Computed values

At the r2SCAN+rVV10 level, R-3m Bi(01-12) on R-3m Ba3V2O8(0001) shows a shortest distance across of 3.58 Å and an interface dipole of 0.907 eV.
At the r2SCAN+rVV10 with HSE06 band edges level, a film of CuGaTe₂(110) (I-42d) on SiO₂(01-11) (P3₂21) shows a valence offset (film less substrate) of 3.56 eV and a conduction offset (film less substrate) of -3.10 eV.
At the r2SCAN+rVV10 with HSE06 band edges level, the Rh(110)–single-layer arsenene interface (remark: the sheet didn't stay whole; this method failed a lab check: a barrier's change between two contacts, against spectra) shows an electron barrier of 0.978 eV and a hole barrier of 1.13 eV.
According to r2SCAN+rVV10 with HSE06 band edges, a film of RbO(011) (Immm) on V₂MoO₈(010) (Cmm2), lattice match 3 has a valence offset (film less substrate) of 1.03 eV and a conduction offset (film less substrate) of 2.58 eV.
At the r2SCAN+rVV10 level, P63/mmc Hf(0001) on Fm-3m GeTe(111) (remark: this method failed a lab check: work of separation) shows a work of separation of 2.53 J/m².
According to r2SCAN+rVV10 with HSE06 band edges, ScPd₃(110) (Pm-3m) on top of ThO₂(110) (Fm-3m), lattice match 2 (remark: this method failed a lab check: a barrier's change between two metals on one substrate) has an electron barrier of 3.15 eV and a hole barrier of 2.89 eV.
At the r2SCAN+rVV10 level, Ni(001)/NbN(001) shows a work of separation of 3.01 J/m², a work of adhesion (at most twice the metal's surface energy) of 3.01 J/m², a contact angle of 88.0 degrees and a spacing of 2.01 Å.
According to r2SCAN+rVV10 with HSE06 band edges, a film of CdSe(110) (F-43m) on MoO₃(100) (Pnma), lattice match 2 has a valence offset (film less substrate) of 2.76 eV and a conduction offset (film less substrate) of 0.942 eV.
According to PBEsol, orthorhombic dichromium boride has a bulk modulus of 316 GPa.
At the r2SCAN+rVV10 with HSE06 band edges level, a film of CaHBr(001) (P4/nmm) on K₂Pt(111) (Fm-3m) shows a valence offset (film less substrate) of -4.11 eV and a conduction offset (film less substrate) of -0.785 eV.
According to r2SCAN+rVV10, Pm-3m Ca3PN(110) on F-43m InP(110) has a work of separation of 0.874 J/m², a shortest distance across of 2.17 Å and an interface dipole of -2.51 eV.
According to r2SCAN+rVV10 with HSE06 band edges, a film of TlBr(110) (Pm-3m) on BaSnO₃(110) (Pm-3m), lattice match 4 has a valence offset (film less substrate) of 1.20 eV and a conduction offset (film less substrate) of 0.467 eV.